When WMoSTe<sub>3</sub> (space group Pmc2<sub>1</sub>) is calculated with PBE0@PBE, the computed smallest direct gap is 1.927 eV.
We ran rev-vdW-DF2 on a Zr<sub>Ti</sub> center in titanium monosilicide (space group Cmmm) (Zr doping level: 12.5%) and found that its density of states within about 0.4 eV of the Fermi level is 0.563 states/eV per atom.
When ZrTa<sub>2</sub>C<sub>3</sub> (10-10) (space group P-3m1) (thickness t = 5.5 Å) is calculated with GGA-PBEsol, the density of states within about 0.2 eV of the Fermi level is 0.542 states/eV per atom.
We ran PET-MAD-S 1.6 (machine-learned potential) on Sn<sub>4</sub>Ge<sub>8</sub>SeS<sub>3</sub>Te<sub>8</sub> (space group P3m1) and found that its elastic constant C44 is 27.86 GPa, its highest zone-centre vibration of the computed cell is 221.6 cm⁻¹, its energy of mixing from SnGe2SeTe2 and SnGe2STe2 in the P3m1 structure is 0.108 meV/atom, its Poisson's ratio (Hill average) is 0.214, its longitudinal speed of sound in a polycrystal is 3.137 km/s and its transverse speed of sound in a polycrystal is 1.891 km/s.